Computed values

r2SCAN run on Sr5Mn5O13 (space group P4/m) finished: shear modulus = 89 GPa, modulus of elasticity in tension = 220 GPa
r2SCAN run on monoclinic Pd8SbAs2 (space group C2/m, No. 12) finished: shear modulus = 32 GPa, modulus of elasticity in tension = 90 GPa
r²SCAN+rVV10 run on monoclinic Cs3(SH)S (space group P2_1/c, No. 14) finished: shear modulus = 5 GPa, modulus of elasticity in tension = 13 GPa
r2SCAN run on DyCr6Ge6 (space group Amm2) finished: shear modulus = 80 GPa, modulus of elasticity in tension = 182 GPa